Calculated properties

PBEsol predicts that AgCu2Ga (P-6m2) has a cell volume per atom of 14 Å^3/atom.
HSE06 predicts that trigonal ordered K0.5Na0.5CuSe (P-3m1, no. 164) has a calculated bandgap energy of 1.2 eV.
PET-OMat-S (machine-learned potential) predicts that rhombohedral Ag3Ni2 (R-3m, no. 166) (in the unit cell of Pt2Ag3) (remark: without LO-TO splitting) has a maximum zone-center phonon frequency (no LO-TO splitting) of 171 cm⁻¹.
optB88-vdW gives L12 Ir3Hf a calculated bandgap energy of 0.0 eV.
HSE06 gives monoclinic ordered MnCd0.5Hg0.5S1.5Se0.5 (Pm, no. 6) (in the unit cell of Zn2CdHgS3Se) a calculated bandgap energy of 1.4 eV.
PBEsol predicts that monoclinic ZrSnSi2O7 (C2, no. 5) (in the unit cell of SnZrGe2O7) has a lowest zone-centre optic mode frequency (negative when imaginary) of -38.35 cm⁻¹.
SevenNet-l3i5 (machine-learned potential) predicts that triclinic AgTiCl6 (P-1, no. 2) (remark: without LO-TO splitting) has a maximum zone-center phonon frequency (no LO-TO splitting) of 351 cm⁻¹.
PBEsol predicts that triclinic Zn4SeS3F4 (P1, no. 1) has an average electronic part of the relative permittivity of 3.608 and a directionally averaged long-wavelength refractive index of 1.899.
MACE-MPA-0+D3(BJ) (machine-learned potential) predicts that SrBi2TiO6 (R3) (at 4 GPa) has a cell volume per atom of 14 Å^3/atom.
PBEsol gives trigonal ordered CaCd0.5Zn1.5Te3 (P3m1, no. 156) (remark: doubtful) an average electronic part of the relative permittivity of 7.321 and a directionally averaged long-wavelength refractive index of 2.706.
MACE-MPA-0 (machine-learned potential) gives tetragonal ordered Cd0.5Zn0.5GeBi2 (I-4, no. 82) (biaxial ε∥ = -1.5%, (001) plane) an energy relative to the unstrained structure of 1.257 meV/atom and a mean in-plane normal stress in the tension-positive convention of -0.392 GPa.
Experimentally, unstrained MgTe (β, wurtzite, P63mc) has a static permittivity of 6.1. PBEsol predicts that MgTe (F-43m) (+4.5% shear strain between [001] and [110]) has an εs of 8.
rVV10 gives rhombohedral ordered Sn0.4Ge0.6Se0.2Te0.8 (R3m, no. 160) an electron effective mass of 0.26 mₑ.
PET-OMAD-S (machine-learned potential) gives Cd4S3Se (R3m) a κl,avg (300 K) of 7.751 W/(m K), a κL perpendicular to c at 300 K of 8.588 W/(m K), a κL,c(300 K) of 6.077 W/(m K) and an average lattice thermal conductivity of the isotopically pure crystal at 300 K of 7.989 W/(m K).
optB88-vdW predicts that tetragonal Fe4LaCa3C4 (I4mm, no. 107) has a near-Fermi-level density of states (DOS, window half-width ≈ 0.4 eV) of 0.768 states/eV per atom.
LDA gives CaO2 (C2/c) a calculated bandgap energy of 2.8 eV.